DFT results

GaN (P63mc) with Ge on 2.78% of the N sites (1.2×10²¹ cm⁻³), periodic array of neutral dopants, at the undoped r2SCAN lattice, no spin-orbit coupling by TASK on r2SCAN geometries (remark: not checked against measurements; the valence band edge is ill-defined) -> calculated mean in-gap impurity-band position ⟨E<sub>IB</sub>⟩ − E<sub>VBM</sub> (majority spin) 0.75 eV, calculated lower edge of the majority-spin in-gap impurity band relative to the VBM 0.31 eV, calculated majority-spin in-gap impurity band maximum above the valence band edge 1.13 eV, electron filling of the in-gap majority-spin dopant band 100 %, Ge-projected weight of the in-gap impurity band (majority spin) 30 %, fraction of the majority-spin in-gap impurity band localized on the nearest neighbors of Ge 23 %
ZnO (P63mc) with Mo on 6.25% of the Zn sites (2.6×10²¹ cm⁻³), periodic array of neutral dopants, at the undoped r2SCAN lattice, no spin-orbit coupling by LAK on r2SCAN geometries (remark: not checked against measurements) -> calculated mean in-gap impurity-band position ⟨E<sub>IB</sub>⟩ − E<sub>VBM</sub> (majority spin) 1.20 eV, calculated lower edge of the majority-spin in-gap impurity band relative to the VBM 1.12 eV, calculated majority-spin in-gap impurity band maximum above the valence band edge 1.31 eV, electron filling of the in-gap majority-spin dopant band 100 %, Mo-projected weight of the in-gap impurity band (majority spin) 73 %, fraction of the majority-spin in-gap impurity band localized on the nearest neighbors of Mo 17 %
β-Ga2O3 (C2/m) with Nb on 2.5% of the Ga sites (9.5×10²⁰ cm⁻³), periodic array of neutral dopants, site beside 6 O, at the undoped r2SCAN lattice, site symmetry m, no spin-orbit coupling by r²SCAN (remark: not checked against measurements; dopant states pin the Fermi level, so the carrier count is an estimate) -> calculated mean in-gap impurity-band position ⟨E<sub>IB</sub>⟩ − E<sub>VBM</sub> (majority spin) 2.89 eV, calculated lower edge of the majority-spin in-gap impurity band relative to the VBM 2.87 eV, calculated majority-spin in-gap impurity band maximum above the valence band edge 2.90 eV, electron filling of the in-gap majority-spin dopant band 100 %, Nb-projected weight of the in-gap impurity band (majority spin) 79 %, fraction of the majority-spin in-gap impurity band localized on the nearest neighbors of Nb 9 %
In-substituted 3C-SiC (F-43m) at a doping level of 1.8×10²¹ atoms/cm³ (3.7% of Si lattice positions), neutral dopants in a periodic supercell, undoped r2SCAN lattice parameters, without SOC by r²SCAN (remark: not checked against measurements; its carriers are neither clearly free nor bound; the valence band edge is ill-defined) -> calculated mean in-gap impurity-band position ⟨E<sub>IB</sub>⟩ − E<sub>VBM</sub> (majority spin) 0.08 eV, calculated lower edge of the majority-spin in-gap impurity band relative to the VBM -0.10 eV, calculated majority-spin in-gap impurity band maximum above the valence band edge 0.26 eV, electron filling of the in-gap majority-spin dopant band 95 %, In-projected weight of the in-gap impurity band (majority spin) 12 %, fraction of the majority-spin in-gap impurity band localized on the nearest neighbors of In 32 %
4H-SiC (P63mc) with Ga on 2.08% of the C sites (1.0×10²¹ cm⁻³), periodic array of neutral dopants, site beside 4 Si (hexagonal), at the undoped r2SCAN lattice, site symmetry 3m, no spin-orbit coupling by LAK on r2SCAN geometries (remark: not checked against measurements; another form is close in energy, and other methods may prefer it; the valence band edge is ill-defined) -> calculated mean in-gap impurity-band position ⟨E<sub>IB</sub>⟩ − E<sub>VBM</sub> (majority spin) 0.71 eV, calculated lower edge of the majority-spin in-gap impurity band relative to the VBM 0.62 eV, calculated majority-spin in-gap impurity band maximum above the valence band edge 0.81 eV, electron filling of the in-gap majority-spin dopant band 100 %, Ga-projected weight of the in-gap impurity band (majority spin) 30 %, fraction of the majority-spin in-gap impurity band localized on the nearest neighbors of Ga 24 %
3C-SiC (F-43m) with N on 6.25% of the Si sites (3.0×10²¹ cm⁻³), periodic array of neutral dopants, at the undoped r2SCAN lattice, site symmetry 3m, no spin-orbit coupling by LAK on r2SCAN geometries (remark: not checked against measurements; the valence band edge is ill-defined) -> calculated mean in-gap impurity-band position ⟨E<sub>IB</sub>⟩ − E<sub>VBM</sub> (majority spin) 1.17 eV, calculated lower edge of the majority-spin in-gap impurity band relative to the VBM 0.81 eV, calculated majority-spin in-gap impurity band maximum above the valence band edge 1.41 eV, electron filling of the in-gap majority-spin dopant band 100 %, N-projected weight of the in-gap impurity band (majority spin) 36 %, fraction of the majority-spin in-gap impurity band localized on the nearest neighbors of N 34 %
InP (space group F-43m) doped with 6.1×10²⁰ cm⁻³ C occupying 3.12% of the In sublattice, periodic array of neutral dopants, at the undoped r2SCAN+rVV10 lattice, site symmetry 3m, no spin-orbit coupling by LAK on r2SCAN geometries (remark: not checked against measurements; another form is close in energy, and other methods may prefer it) -> calculated mean in-gap impurity-band position ⟨E<sub>IB</sub>⟩ − E<sub>VBM</sub> (majority spin) 0.35 eV, calculated lower edge of the majority-spin in-gap impurity band relative to the VBM 0.30 eV, calculated majority-spin in-gap impurity band maximum above the valence band edge 0.39 eV, electron filling of the in-gap majority-spin dopant band 100 %, C-projected weight of the in-gap impurity band (majority spin) 28 %, fraction of the majority-spin in-gap impurity band localized on the nearest neighbors of C 21 %
4H-SiC (P63mc) doped with indium to 1.0×10²¹ cm⁻³ (2.08% of the carbon sites), periodic neutral impurity centers of 3m symmetry, hexagonal site with a first shell of 4 Si, pristine r2SCAN lattice vectors, non-SOC calculation by LAK on r2SCAN geometries (remark: not checked against measurements; another form is close in energy, and other methods may prefer it) -> calculated mean in-gap impurity-band position ⟨E<sub>IB</sub>⟩ − E<sub>VBM</sub> (majority spin) 1.36 eV, calculated lower edge of the majority-spin in-gap impurity band relative to the VBM 1.26 eV, calculated majority-spin in-gap impurity band maximum above the valence band edge 1.47 eV, electron filling of the in-gap majority-spin dopant band 100 %, In-projected weight of the in-gap impurity band (majority spin) 32 %, fraction of the majority-spin in-gap impurity band localized on the nearest neighbors of In 25 %